baddeleyite-type HfO2, Mo_Hf, total magnetic moment 2 μB for q = -2 and 1 μB for q = -3; HISS (remark: one charge is never the lowest (negative U); one charge would lose its carrier to a band; such values missed their lab check); Franck–Condon shift dFC in charge state -2, from the geometry of charge state -3: 1.56 eV; Huang–Rhys factor in charge state -2, starting from the geometry of charge state -3: 56; ħω_eff, charge state q = -2, along the -2/-3 configuration coordinate: 24 meV; ħω_eff, charge state q = -3, along the -2/-3 configuration coordinate: 25 meV
bare TiSi2 (C54) (001), reaction HfCp(NMe2)3 → Hf(C5H5)(NMe2)2* + NMe2* (HfCp(NMe2)3 = (cyclopentadienyl)tris(dimethylamido)hafnium), slab cell with a surface area of 1.57 nm²; optB88-vdW//r2SCAN+rVV10 (remark: r2SCAN+rVV10 missed its lab check on barriers; a higher saddle may lie on the way; other bonds change too; the adsorbed molecule has a nearly broken bond; the slab has a lower form); activation energy from the adsorbed state: 0.07 eV
unpassivated, adsorbate-free Si(001) surface, 2×1, reaction C2H4(g) → C2H4* (addition to dangling bonds; one C atom bonds to each site) at the two atoms of one dimer (bare Ge and bare Ge), lateral cell area of 2.36 nm²; r2SCAN+rVV10; TS bond distance C-Ge, shorter of the two bonds formed in the reaction: 2.16 Å; distance between C and Ge at the transition state, the longer of two bonds the reaction forms: 2.79 Å; lower bound on the imaginary frequency of the transition state: 151 1/cm
the gas-phase dissociation NbF4(NHMe) → NbF4 + NHMe; ωB97M-V//ωB97X-D3(BJ) (remark: not checked against measurements); BDE at 0 K: 3.24 eV
ZnInGaO4 [R3m], Bi_Ga; DD-RSH-CAM; zero-phonon line (ZPL) for hole capture at q = +1: 2.37 eV; reorganisation energy λ for hole capture by a centre of charge +1: 1.10 eV; avg. phonon energy (h⁺ capture at q = +1): 74 meV; lower-bound Huang-Rhys factor for capture of a hole by the defect with charge +1: 14.9; classical nonradiative hole-trapping barrier (defect charge +1 before capture): 0.36 eV; photoluminescence peak energy for radiative recombination of a valence-band hole with the defect in charge state +1: 1.27 eV
Co at the Σ5 (001) twist boundary in face-centred cubic Cu, one impurity atom per 0.64 nm²; r2SCAN (remark: only its sign was checked against measurements); Δ(2γ_int) per solute atom in the Rice-Wang model, solute in the as-cleaved position (negative = embrittling): 0.17 eV; ΔW_sep (solute at its as-cleaved surface site): 0.04 J/m²
α-cristobalite SiO2(101) with 4.9 single silanols per nm², C atom (bonded to 3 H and O; one of 3 alike) of intact adsorbed Al(OMe)3, coverage 0.61 per nm²; r2SCAN ΔSCF on r2SCAN+rVV10 geometries (remark: its lab check passed, but had no case like this); C 1s XPS peak position on a binding-energy scale zeroed at the adsorbate-free surface's vacuum level and calibrated with one measured line: 291.80 eV
wurtzite ZnO [P63mc], Ag on Zn's site, net spin 1 μB at charge 0 and 0 μB at charge -1; HISS (remark: from an extrapolated curve; such barriers missed their lab check, and real ones can be far lower); hole capture barrier Eb (classical, CCD, initial charge state q = -1): 0.14 eV
α-Ga2O3 [R-3c], C on Ga's site, charge +1, C relaxed off the site, no free-carrier scattering, 1e20 defects/cm³, averaged over directions; HSE06 (partly with r2SCAN force constants) + T-matrix and Boltzmann transport (remark: the same calculation in r2SCAN missed its lab check on dopants that give free carriers); lattice thermal conductivity at room temperature with defect scattering from the mass difference only: 14.3 W/(m K)
Si substituting for Sc at the Σ3 (112)[1-10] symmetric tilt grain boundary in L12 Al3Sc, solute concentration per unit boundary area: 0.61 nm⁻²; PBEsol (remark: not checked against measurements); segregation energy relative to the equivalent site in bulk Al3Sc (negative if bound), most stable site: -2.01 eV
SiF4* dissociation to SiF3* + F* on Si-terminated PtSi(011) (cell axes ordered b < a < c); rev-vdW-DF2 (remark: this method missed its lab check); intrinsic activation energy of the surface step, from the adsorbed reactant: 0.83 eV; ETS − E(gas-phase reactant): 0.62 eV
reaction Ru(tmm)(CO)3* → Ru(CO)3* + tmm* on Ru(0001) precovered with 3.8 NH per nm², 1.59 nm² cell, tmm: trimethylenemethane; RPBE//rev-vdW-DF2 (remark: the barrier may be too high, as the path starts above the reactants' lowest state; DFT didn't follow the whole path; the clean surface's value is doubtful); change in transition-state energy from the clean surface, with both energies relative to the gas: 0.87 eV
(100)-oriented Si slab with a 2×1 reconstruction and every dimer atom singly terminated by F, one impact of a neutral 50 eV Ar atom, incident along the normal, on a line that passes 1.31 Å from Si 2.5 Å below the top and 0.63 Å from Si 3.9 Å below the top, slab at 0 K, at the moment of the greatest force on the projectile; PBEsol on r2SCAN geometries (remark: not checked against measurements; one trajectory, not a mean); potential energy U, with U = 0 for the slab at rest and the projectile infinitely far away: 22.31 eV
amorphous oxide with a metal composition of In:Ga:Zn = 3:2:1, O atom (bonded to 2 Ga and 2 Zn; 3.95 Å from the defect) at an O vacancy (charge 0; the missing O was bonded to 2 In and 2 Ga; nearest metals In at 1.9 Å, Ga at 2.2 Å, In at 2.3 Å, Ga at 2.4 Å and In at 2.9 Å); r2SCAN (remark: such values missed their lab check; a learned potential made the glass); C_Q(¹⁷O): 2.12 MHz; EFG asymmetry parameter η: 0.27
clean Ir(111) surface, Ru atom (in C5H5Ru; bonded to 5 C, and to 3 Ir of the surface) of the adsorbed product of the step RuCp2 → Ru(C5H5)* + C5H5*, θ = 0.98 nm⁻²; PBEsol ΔSCF on r2SCAN+rVV10 geometries (remark: its lab check passed, but had no case like this; its calibration, in a metal, may not carry over; the product may have lower forms; less sure for a transition metal in a compound); Ru 3d5/2 binding energy (referenced to the Fermi level, calibrated to one measured line): 279.69 eV
TiN (100), bare, reaction [C5H9O2]* + Ru(tmm)(CO)3 → [C5H9O2]Ru(tmm)(CO)2* + CO (Ru(tmm)(CO)3 = tricarbonyl(trimethylenemethane)ruthenium) at a full inhibitor layer of pivalic acid (bound by tBuCOOH → C5H9O2* + ½ H2; 3.9 per nm²), slab cell with a surface area of 1.78 nm²; rev-vdW-DF2//r2SCAN+rVV10 (remark: not checked against measurements; from a constrained structure, not a true saddle; its electronic state is in doubt; the reference layer relaxed to a lower form); activation energy from the adsorbed state: 9.28 eV